Calculated properties

- amorphous 49.3In₂O₃–32.8SiO₂–17.9GeO₂ (mol%): r2SCAN+rVV10 (remark: a learned potential made the glass) Born effective charge averaged over Ge atoms 3.38 e, Born effective charge averaged over In atoms 3.23 e, Born effective charge averaged over O atoms -1.96 e, Born effective charge averaged over Si atoms 3.26 e
- amorphous 47.3HfO₂–19.8Y₂O₃–18.3Al₂O₃–14.5La₂O₃ (mol%): r2SCAN+rVV10 (remark: a learned potential made the glass) density (d) 6.379 g/cc, elastic modulus 118.406 GPa, average coordination number of the cations 5.991, average nearest-neighbor bond length 2.191 Å, energy of formation ΔE_f -3.663 eV/atom
- a-Zr₁₈.₁₈Al₁₈.₁₈O₆₃.₆₄, P-on-Al substitution (PAl): HSE06 hybrid DFT (remark: this method failed its lab check; a learned potential made the glass) σ of ε(0/-1) − E_VBM over sites 0.43 eV, σ of ε(+2/0) − E_VBM over sites 0.33 eV
- a-Al₂₅Si₁₂.₅O₆₂.₅, holes trapped by the film itself: HSE06 hybrid DFT (remark: this method failed its lab check; a learned potential made the glass; HSE06 spreads holes too much in silica) σ of ε(+2/+1) − E_VBM over sites 0.51 eV, σ of ε(+1/0) − E_VBM over sites 0.25 eV, σ of ε(+2/0) − E_VBM over sites 0.36 eV
- a-Si₁₈Ge₁₃Se₄₇Te₂₂: r2SCAN with HSE06's shift (remark: a learned potential made the glass) index of refraction at 1550 nm 2.754
- a-Ta₂₈.₅₇O₇₁.₄₃, Cr-on-Ta substitution (CrTa): HSE06 hybrid DFT (remark: this method missed its lab check; a learned potential made the glass; often inside a band) standard deviation of the vertical 0 → +1 trap level above the valence band edge, taken over sites 0.22 eV, standard deviation of the vertical -2 → -3 trap level above the valence band edge, taken over sites 0.10 eV
- amorphous Ti79La13Nb8 oxide: r2SCAN+rVV10 (remark: a learned potential made the glass) mass per unit volume 4.45 g/cc
- amorphous 66Al₂O₃–34Li₂O (mol%): r2SCAN with HSE06's shift (remark: a learned potential made the glass) calculated optical band gap (Tauc) 5.616 eV, index of refraction at 633 nm 1.628